Computed values

At the PBEsol level, intermetallic NbV3Ni2 (Fmm2) shows a DOS within ~0.2 eV of E_F of 1.211 states/eV per atom, an arithmetic mean of the Voigt and Reuss shear moduli of 73.49 GPa, a VRH-averaged elastic modulus E of 197.6 GPa, a Voigt-Reuss-Hill Poisson ratio ν_VRH of 0.344, a polycrystalline longitudinal sound velocity of 6.359 km/s and a polycrystalline shear wave velocity of 3.098 km/s.
According to PBEsol, intermetallic Au3Pd (P63/mmc) (using the Au3Cu cell parameters) has a DOS within ~0.2 eV of E_F of 0.306 states/eV per atom.
At the r²SCAN+SOC level, Hf2Nb2C3N (Pmmm) shows a DOS within ~0.2 eV of E_F of 0.226 states/eV per atom.
According to PBEsol, intermetallic Pt3Cu (I4/mmm) has a DOS within ~0.2 eV of E_F of 1.234 states/eV per atom and an average v_F of 2.635 10⁵ m/s.